At the r²SCAN level, a fluorine-for-oxygen substitution (next to 2 Nb and 1 W) in VWNb₂O₈ (P2/m) (1 of 16 replaced) shows an electronic density of states near the Fermi level (within about 0.4 eV) of 0.362 states/eV per atom, a spin polarisation near the Fermi level of 19.89 %, a total spin magnetic moment of the cell of 2.298 Bohr magnetons and a largest on-site spin moment of 1.154 Bohr magnetons. According to GGA-PBEsol, In substituting for Bi (site 2 of 3) in PtBi2 (P31m) (1 in 18) has an electronic density of states near the Fermi level (within about 0.4 eV) of 0.417 states/eV per atom. At the rev-vdW-DF2 level, neutral tungsten on the sulfur site (site 2 of 3) in WTaS₃Te (P3m1) (24-atom supercell) shows an electronic density of states near the Fermi level (within about 0.4 eV) of 0.411 states/eV per atom. At the GGA-PBEsol level, a neutral gallium vacancy in Ga₂SrH₂ (P3̄m1) (40-atom supercell) shows an electronic density of states near the Fermi level (within about 0.4 eV) of 0.101 states/eV per atom. At the GGA-PBEsol level, a niobium-for-tantalum substitution (6-fold site) in Al₂Ta₃Ti₃C₄ (P3̄m1) (1 of 12 replaced) shows an electronic density of states near the Fermi level (within about 0.4 eV) of 0.308 states/eV per atom. According to LDA, neutral carbon on the silicon site (site 2 of 4) in Si₄CGe₃ (R3m) (32-atom supercell) has an electronic density of states near the Fermi level (within about 0.4 eV) of 0.106 states/eV per atom. According to r²SCAN, HfZrN2 (P-1) has an electronic density of states near the Fermi level (within about 0.4 eV) of 0.303 states/eV per atom. At the GGA-PBEsol level, Sn₂Si₂CGe₃ (Pmm2) shows an electronic density of states near the Fermi level (within about 0.4 eV) of 0.148 states/eV per atom. According to LDA, a neutral magnesium vacancy (site 1 of 2) in Mg₂Sr (P6₃/mmc) (36-atom supercell) has an electronic density of states near the Fermi level (within about 0.4 eV) of 0.723 states/eV per atom. According to GGA-PBEsol, a gallium-for-aluminum substitution (10-fold site) in Al₉AuCoCa (P6̄m2) (1 of 18 replaced) has an electronic density of states near the Fermi level (within about 0.4 eV) of 0.348 states/eV per atom. At the r²SCAN level, Nb₄N₅ (I4/m) shows an electronic density of states near the Fermi level (within about 0.4 eV) of 0.218 states/eV per atom. At the GGA-PBEsol level, the neutral ruthenium self-interstitial in face-centered cubic ruthenium (36-atom supercell) shows an electronic density of states near the Fermi level (within about 0.4 eV) of 0.969 states/eV per atom. At the revPBE level, Y₂La (P6̄m2) shows an electronic density of states near the Fermi level (within about 0.4 eV) of 1.686 states/eV per atom. At the LAK level, Nb₃TaAsP₃ (Cm) shows an electronic density of states near the Fermi level (within about 0.4 eV) of 0.201 states/eV per atom. At the GGA-PBE level, a neutral Cd vacancy in Li2CdSnGe2 (R3m) (24-atom cell) shows an electronic density of states near the Fermi level (within about 0.4 eV) of 0.233 states/eV per atom. According to GGA-PBEsol, a neutral C vacancy (site 1 of 3) in Si2CGe (Pm) (24-atom cell) has an electronic density of states near the Fermi level (within about 0.4 eV) of 0.205 states/eV per atom. At the GGA-PBEsol level, a neutral cobalt vacancy in NiCoSi₄ (R3̄m) (24-atom supercell) shows an electronic density of states near the Fermi level (within about 0.4 eV) of 0.252 states/eV per atom. At the GGA-PBEsol level, a neutral hydrogen interstitial defect in VGe₃ (Pm3̄n) (32-atom supercell) shows an electronic density of states near the Fermi level (within about 0.4 eV) of 0.650 states/eV per atom, a spin polarisation near the Fermi level of -19.43 % and a total spin magnetic moment of the cell of 11.1 Bohr magnetons. According to GGA-PBE, rocksalt lanthanum arsenide (Fm3̄m) has an electronic density of states near the Fermi level (within about 0.4 eV) of 0.150 states/eV per atom. According to LDA, NaSnBi2 (P4/mmm) has an electronic density of states near the Fermi level (within about 0.4 eV) of 0.495 states/eV per atom. According to LDA, Ti substituting for Zr in ZrMoS4 (P-6m2) (1 in 4) has an electronic density of states near the Fermi level (within about 0.4 eV) of 0.209 states/eV per atom. According to GGA-PBE, MoWSi₄ (P2₁/m) has an electronic density of states near the Fermi level (within about 0.4 eV) of 0.130 states/eV per atom, an isotropic shear modulus μ (Hill approximation) of 183.8 GPa, a Hill Young's modulus EH of 427.8 GPa, a Poisson's ratio (Hill) of 0.164, a vL (polycrystal) of 7.577 km s⁻¹ and a transverse wave speed cT in a polycrystalline solid of 4.805 km s⁻¹. According to GGA-PBE, As substituting for Si (site 3 of 6) in TaMoPt4Si6 (Pm) (1 in 12) has an electronic density of states near the Fermi level (within about 0.4 eV) of 0.244 states/eV per atom. According to GGA-PBE, an indium-for-bismuth substitution in BiSnAu₄ (R3) (1 of 4 replaced) has an electronic density of states near the Fermi level (within about 0.4 eV) of 0.346 states/eV per atom. At the GGA-PBE level, a neutral N interstitial in theta-Al2Cu (I4/mcm) (24-atom cell) shows an electronic density of states near the Fermi level (within about 0.4 eV) of 0.323 states/eV per atom. At the r²SCAN level, an antimony-for-tellurium substitution in PtSeTe (P3m1) (1 of 9 replaced) shows an electronic density of states near the Fermi level (within about 0.4 eV) of 0.267 states/eV per atom. According to GGA-PBE, a sulfur-for-nitrogen substitution in Zr₄C₃N (R3̄m) (1 of 4 replaced) has an electronic density of states near the Fermi level (within about 0.4 eV) of 0.193 states/eV per atom. At the MS2 level, CoNi3Si8 (Pm-3m) shows an electronic density of states near the Fermi level (within about 0.4 eV) of 0.188 states/eV per atom. At the LDA level, an antimony-for-silicon substitution (next to 4 Al, 2 In and 3 Mg) in Al₂InMgSi₂ (Pmn2₁) (1 of 8 replaced) shows an electronic density of states near the Fermi level (within about 0.4 eV) of 0.344 states/eV per atom. At the r²SCAN level, SnIn (I4̄m2) shows an electronic density of states near the Fermi level (within about 0.4 eV) of 0.493 states/eV per atom. At the rev-vdW-DF2 level, neutral rhenium on the tin site (site 1 of 2) in Sn₂ReMoS₈ (Pmm2) (24-atom supercell) shows an electronic density of states near the Fermi level (within about 0.4 eV) of 0.305 states/eV per atom. According to GGA-PBEsol, an yttrium-for-tantalum substitution in a sheet of SnTaS₄ (1 of 6 replaced) has an electronic density of states near the Fermi level (within about 0.4 eV) of 0.275 states/eV per atom.